We ran r²SCAN+rVV10 on Cd-site Y in magnesium cadmium telluride Mg3CdTe4 (P-43m) (atomically ordered alloy) and found that its distance from the Y atom to its nearest neighbour, Te (charge 0) is 2.98 Å and its displacement of the Y atom from the lattice site (charge 0) is 0.01 Å.
When B-O bond breaking by aqueous H3PO4 etchant in a B(OH)2-OSi(OH)3 cluster model of BSG (borosilicate glass) (no further explicit waters, etchant at 1 mol/L, associative path) is calculated with ωB97M-V/C-PCM//B3LYP-D4 (remark: this method missed its lab check), the Gibbs energy barrier at 25 °C (largest rise from the reactants or any minimum reached first) is 50.2 kJ/mol and the log10 of the Eyring rate per bond in s⁻¹ (25 °C, 1 mol/L of etchant) is 4.0.
We ran HSE06 on Ga-site Mn next to interstitial F in GaN (gallium nitride) (charge +1, spin 1, about Cs symmetry, nucleus: Ga with 4 N at 1.93 to 2.02 Å, 3.23 Å from the atom with the most spin) (remark: may be spin-contaminated; the isotropic part lacks core polarization) and found that its principal ⁶⁹Ga hyperfine value (smallest in size) is 28.6 MHz, its principal ⁶⁹Ga hyperfine value (middle in size) is 28.7 MHz and its principal ⁶⁹Ga hyperfine value (largest in size) is 34.7 MHz.
When Ta-site K in amorphous TaB2 (unweighted average over sites) is calculated with PBEsol on r²SCAN geometries (remark: not checked against measurements; a learned potential made the glass), the substitution energy (against bulk K and bulk Ta) is 5.48 eV.